First-principles data

Calculations on AgInZrS4 in No. 74 with r2SCAN yield a mean Bader atomic volume of silver of 22.4 Å^3, a mean Bader atomic volume of indium of 15.3 Å^3, a mean Bader atomic volume of zirconium of 12.6 Å^3 and a mean Bader atomic volume of sulfur of 27.2 Å^3. With r2SCAN, we obtain for CaBi6O4(AsO4)4 in No. 2 a mean Bader atomic volume of calcium of 12.1 Å^3, a mean Bader atomic volume of bismuth of 18.6 Å^3, a mean Bader atomic volume of arsenic of 7.7 Å^3 and a mean Bader atomic volume of oxygen of 14.7 Å^3. With r2SCAN, we obtain for Ru5CuGa6 in No. 71 a mean Bader atomic volume of ruthenium of 16.4 Å^3, a mean Bader atomic volume of copper of 12.1 Å^3 and a mean Bader atomic volume of gallium of 11.1 Å^3. Calculations on K3PaTe8 in No. 121 with r2SCAN+rVV10 yield a mean Bader atomic volume of potassium of 23.9 Å^3, a mean Bader atomic volume of protactinium of 21.4 Å^3 and a mean Bader atomic volume of tellurium of 47.1 Å^3. With r2SCAN, we obtain for AgGa5Sn in No. 123 a mean Bader atomic volume of silver of 18.6 Å^3, a mean Bader atomic volume of gallium of 18.8 Å^3 and a mean Bader atomic volume of tin of 27.3 Å^3. Calculations on Fe2CoRhP2 in Pmc21 with r2SCAN yield a mean Bader atomic volume of iron of 9.7 Å^3, a mean Bader atomic volume of cobalt of 9.6 Å^3, a mean Bader atomic volume of rhodium of 14.0 Å^3 and a mean Bader atomic volume of phosphorus of 12.6 Å^3. Calculations on Fe2InSnO6 in No. 1 with r2SCAN+U yield a mean Bader atomic volume of iron of 8.8 Å^3, a mean Bader atomic volume of indium of 11.8 Å^3, a mean Bader atomic volume of tin of 10.3 Å^3 and a mean Bader atomic volume of oxygen of 12.6 Å^3. Calculations on Th2N2Te in No. 139 with r2SCAN yield a mean Bader atomic volume of thorium of 20.9 Å^3, a mean Bader atomic volume of nitrogen of 14.1 Å^3 and a mean Bader atomic volume of tellurium of 41.1 Å^3. With r2SCAN, we obtain for ScTa2Ru3 in No. 123 a mean Bader atomic volume of scandium of 9.9 Å^3, a mean Bader atomic volume of tantalum of 13.4 Å^3 and a mean Bader atomic volume of ruthenium of 19.6 Å^3. Calculations on Pt2As2O7 in Fd-3m with r2SCAN yield a mean Bader atomic volume of platinum of 12.6 Å^3, a mean Bader atomic volume of arsenic of 12.4 Å^3 and a mean Bader atomic volume of oxygen of 10.7 Å^3. Calculations on Nb2VTe4 in C2/m with r2SCAN yield a mean Bader atomic volume of niobium of 16.2 Å^3, a mean Bader atomic volume of vanadium of 12.8 Å^3 and a mean Bader atomic volume of tellurium of 31.4 Å^3. With r2SCAN, we obtain for La11Ni4Sn6 in No. 12 a mean Bader atomic volume of lanthanum of 26.9 Å^3, a mean Bader atomic volume of nickel of 20.3 Å^3 and a mean Bader atomic volume of tin of 41.0 Å^3. Calculations on SrAuZn2Sn in No. 44 with r2SCAN yield a mean Bader atomic volume of strontium of 19.4 Å^3, a mean Bader atomic volume of gold of 28.9 Å^3, a mean Bader atomic volume of zinc of 18.8 Å^3 and a mean Bader atomic volume of tin of 25.8 Å^3. Calculations on Sm(OH)2Cl in Pnma with r2SCAN yield a mean Bader atomic volume of samarium of 15.3 Å^3, a mean Bader atomic volume of oxygen of 13.5 Å^3, a mean Bader atomic volume of hydrogen of 2.2 Å^3 and a mean Bader atomic volume of chlorine of 27.6 Å^3. With r2SCAN, we obtain for Zn4OF6 in No. 186 a mean Bader atomic volume of zinc of 8.9 Å^3, a mean Bader atomic volume of oxygen of 10.0 Å^3 and a mean Bader atomic volume of fluorine of 11.4 Å^3. With r2SCAN, we obtain for KNa(O2)2 in No. 13 a mean Bader atomic volume of potassium of 18.9 Å^3, a mean Bader atomic volume of sodium of 8.6 Å^3 and a mean Bader atomic volume of oxygen of 16.2 Å^3. Calculations on C14H8ClCuN4 in P2/c with r2SCAN+rVV10 yield a mean Bader atomic volume of copper of 14.9 Å^3, a mean Bader atomic volume of carbon of 9.3 Å^3, a mean Bader atomic volume of nitrogen of 14.3 Å^3, a mean Bader atomic volume of hydrogen of 6.0 Å^3 and a mean Bader atomic volume of chlorine of 30.4 Å^3. With r2SCAN, we obtain for Sc2CuSb4 in No. 115 a mean Bader atomic volume of scandium of 12.5 Å^3, a mean Bader atomic volume of copper of 15.8 Å^3 and a mean Bader atomic volume of antimony of 30.3 Å^3. Calculations on CsBi2Cl7 in Cmmm with r2SCAN+rVV10 yield a mean Bader atomic volume of cesium of 39.3 Å^3, a mean Bader atomic volume of bismuth of 19.4 Å^3 and a mean Bader atomic volume of chlorine of 31.9 Å^3. With r2SCAN, we obtain for platinum(IV) sulfide (PtS2) in No. 62 a mean Bader atomic volume of platinum of 16.0 Å^3 and a mean Bader atomic volume of sulfur of 20.0 Å^3. With r2SCAN, we obtain for La2AgAl5 in Cmcm a mean Bader atomic volume of lanthanum of 23.9 Å^3, a mean Bader atomic volume of silver of 30.3 Å^3 and a mean Bader atomic volume of aluminum of 20.2 Å^3. Calculations on LaAl2B28 in No. 1 with r2SCAN yield a mean Bader atomic volume of lanthanum of 17.3 Å^3, a mean Bader atomic volume of aluminum of 5.5 Å^3 and a mean Bader atomic volume of boron of 8.0 Å^3. Calculations on CaMgPt2Si2 in No. 164 with r2SCAN yield a mean Bader atomic volume of calcium of 13.8 Å^3, a mean Bader atomic volume of magnesium of 5.1 Å^3, a mean Bader atomic volume of platinum of 28.3 Å^3 and a mean Bader atomic volume of silicon of 16.5 Å^3. Calculations on Eu3Ta2N6 in No. 139 with r2SCAN yield a mean Bader atomic volume of europium of 16.8 Å^3, a mean Bader atomic volume of tantalum of 10.8 Å^3 and a mean Bader atomic volume of nitrogen of 14.6 Å^3.